compound & symmetry & system & functional & remark & result \\
\hline
orthorhombic Bi2GeRh3 & No. 36 & - & optB88-vdW & - & D(E) averaged from about 0.4 eV below to about 0.4 eV above E_F 0.527 states/eV per atom \\
hexagonal Mo3Se8V & No. 187 & Ga dopant on a Mo site (Ga(Mo)) (site 2 of 2), substitution level 1/9 & r²SCAN & - & D(E) averaged from about 0.4 eV below to about 0.4 eV above E_F 0.213 states/eV per atom; spin polarization P close to the Fermi level -14.59 %; total spin magnetic moment of the cell 5.467 Bohr magnetons; largest single-site spin moment (m_max) 1.130 Bohr magnetons \\
monoclinic CoGeNi6 & No. 8 & near configuration & r²SCAN & - & D(E) averaged from about 0.4 eV below to about 0.4 eV above E_F 0.970 states/eV per atom; spin polarization P close to the Fermi level -62.10 %; total spin magnetic moment of the cell 10.53 Bohr magnetons; largest single-site spin moment (m_max) 2.104 Bohr magnetons; pair interaction energy (negative = attractive) 0.152 eV \\
Fe5GaP & P4/mmm & Mn substituting for Fe (12-fold site), 1 in 20 & HSE06 & - & D(E) averaged from about 0.4 eV below to about 0.4 eV above E_F 0.349 states/eV per atom; spin polarization P close to the Fermi level -17.56 %; total spin magnetic moment of the cell 59.69 Bohr magnetons; largest single-site spin moment (m_max) 3.853 Bohr magnetons \\
tetragonal HfN5Ti2Zr2 & No. 107 & neutral Ti antisite on the Zr site (TiZr) (site 2 of 2), supercell size: 50 atoms & r2SCAN+SOC & - & D(E) averaged from about 0.4 eV below to about 0.4 eV above E_F 0.399 states/eV per atom \\
hexagonal Mg3Pd2PtZn3 & No. 189 & neutral Mg vacancy (VMg), supercell size: 27 atoms & rMS-RPBEl & - & D(E) averaged from about 0.4 eV below to about 0.4 eV above E_F 0.337 states/eV per atom \\
monoclinic BaCu4P2 & No. 12 & As dopant on a P site (AsP), substitution level 1/10 & GGA-PBEsol & - & D(E) averaged from about 0.4 eV below to about 0.4 eV above E_F 0.362 states/eV per atom \\
NbRh3 & Pm-3m & Pt substituting for Rh, 16.7% Pt & HSE06 & - & D(E) averaged from about 0.4 eV below to about 0.4 eV above E_F 0.444 states/eV per atom \\
tetragonal Ce5Si3 & No. 140 & Ga dopant on a Si site (GaSi) (10-fold site), substitution level 1/12 & GGA-PBEsol & - & D(E) averaged from about 0.4 eV below to about 0.4 eV above E_F 3.320 states/eV per atom; spin polarization P close to the Fermi level 34.96 %; total spin magnetic moment of the cell 14.18 Bohr magnetons; largest single-site spin moment (m_max) 0.566 Bohr magnetons \\
Sc8CdGa23 & P4/mmm & - & r2SCAN+SOC & - & D(E) averaged from about 0.4 eV below to about 0.4 eV above E_F 0.318 states/eV per atom \\
La3In5 & Cmcm & Sn substituting for In (site 3 of 3), 1 in 20 & OFR2 & - & D(E) averaged from about 0.4 eV below to about 0.4 eV above E_F 0.700 states/eV per atom \\
IrCoSi & P4/nmm & Fe substituting for Ir, 1 in 8 & HSE06 & doubtful: the cells may be in different spin or electronic states, so their differences needn't come from the stated change & D(E) averaged from about 0.4 eV below to about 0.4 eV above E_F 0.176 states/eV per atom; total spin magnetic moment of the cell 15.88 Bohr magnetons \\